Compound, Method, γGB [J m⁻²], Weakest-bound solute segregation energy [eV], GB excess volume [Å]
Bi-doped Pt Σ11(113) grain boundary, DFT (PBE), 0.032, -0.729, 0.726